| Compound | Space group | Case | Method | Remark | Result |
|---|---|---|---|---|---|
| Ni5Ir(10-10) slab | P-62m | 15.0 Å slab | LDA | - | density of states within about 0.2 eV of the Fermi level 1.743 states/eV per atom; spin polarisation near the Fermi level -43.23 %; largest spin moment on one atom 0.725 μB |
| IrZrBa(100) slab | P4/nmm | 11.7 Å slab | HSE06 | - | density of states within about 0.2 eV of the Fermi level 0.921 states/eV per atom |
| PtRh4Ti5(110) slab | P4/mmm | 8.2 Å slab | PBEsol | - | density of states within about 0.2 eV of the Fermi level 1.103 states/eV per atom |
| NiAu2Zn | P4mm | (110) surface, 8.1 Å film | r²SCAN+rVV10 | - | density of states within about 0.2 eV of the Fermi level 0.452 states/eV per atom |
| PdCoLaP2 | P4/nmm | - | r²SCAN+rVV10 | - | density of states within about 0.2 eV of the Fermi level 0.380 states/eV per atom |
| Nb2Ti3 | I4/mmm | - | WC | - | density of states within about 0.2 eV of the Fermi level 1.724 states/eV per atom |
| BaRu2Ge2 | Fddd | (100) surface, 7.9 Å film | PBEsol | - | density of states within about 0.2 eV of the Fermi level 0.822 states/eV per atom |
| W2Mo9 | C2/m | (100) surface, 9.6 Å film | LDA | - | density of states within about 0.2 eV of the Fermi level 0.854 states/eV per atom |
| ZrHfN2 | Pmmn | - | HSE06 | - | density of states within about 0.2 eV of the Fermi level 0.227 states/eV per atom |
| Ag2Te3(001) slab | Immm | 9.9 Å slab | r²SCAN+SOC | doubtful | density of states within about 0.2 eV of the Fermi level 0.228 states/eV per atom |
| SnNi(10-10) slab | P6/mmm | 10.6 Å slab | r2SCAN | - | density of states within about 0.2 eV of the Fermi level 0.610 states/eV per atom |
| Cu5Pd6Ta | - | slab cut parallel to the (010) plane, t_film ≈ 12 Å, surface ∥ parent {110}_tet, Ni replacing the outermost Cu | HISS | - | density of states within about 0.2 eV of the Fermi level 0.220 states/eV per atom; spin polarisation near the Fermi level -1.33 %; largest spin moment on one atom 1.010 μB |